Calculations on Ag on Ge's site in diamond-cubic Ge (Fd-3m) (in its lowest form at each charge) with HSE06 hybrid DFT (remark: the spin is unsure) yield a one third of the trace of the isotropic elastic dipole tensor, Tr(P)/3, in the 0 charge state (positive if the defect expands the lattice) of 3.0 eV.
With HSE06 hybrid DFT, we obtain for copper substituting for cadmium in cubic CdTe (most stable geometry for each charge state) (remark: not checked against measurements) a diagonal component of the isotropic elastic dipole tensor, P$_{11}$ = P$_{22}$ = P$_{33}$ (charge state -1, E$_F$ at VBM, positive for lattice expansion) of -5.6 eV.
Calculations on tellurium substituting for antimony in zinc-blende GaSb (F$\bar{4}$3m) (most stable geometry for each charge state) with HSE06 hybrid DFT (remark: not checked against measurements) yield a diagonal component of the isotropic elastic dipole tensor, P$_{11}$ = P$_{22}$ = P$_{33}$ (charge state +1, E$_F$ at VBM, positive for lattice expansion) of 2.0 eV.